Within GGA-PBEsol, the (0001) surface plane of rhombohedral Zr₃CN (R-3) (5.3 Å thick layer) is found to have an electron work function of 4.5 eV.
The (110) surface plane of Heusler Co₂MnGa (6.0 Å thick layer) was studied in GGA-PBEsol, where its electron work function equals 4.8 eV.